{"formula": "ordered Pt₂Ge₀.₂₅Si₀.₇₅", "sg": "P2/m, #10", "case": "neutral vacant Si site (VSi) (site 1 of 2), 24-atom cell", "xc": "DFT-r2SCAN", "near-Fermi-level density of states (DOS, window half-width ≈ 0.4 eV) [states/eV per atom]": 0.306}
{"formula": "Re₂C", "sg": "P6₃/mmc, #194", "case": "neutral O interstitial defect (Oᵢ), 24-atom cell", "xc": "revTPSS", "near-Fermi-level density of states (DOS, window half-width ≈ 0.4 eV) [states/eV per atom]": 0.359}
{"formula": "Au (gold)", "xc": "DFT-PBEsol", "near-Fermi-level density of states (DOS, window half-width ≈ 0.4 eV) [states/eV per atom]": 0.304, "intraband plasma frequency ω_p (isotropic average) [eV]": 8.939, "direction-averaged ρλ [10⁻¹⁶ Ω m²]": 8.348, "measured": "plasma energy 8.7 eV"}
{"formula": "NbMoN2", "sg": "Pmm2", "case": "W substituting for Nb, 1 in 8", "xc": "DFT-PBE", "near-Fermi-level density of states (DOS, window half-width ≈ 0.4 eV) [states/eV per atom]": 0.424}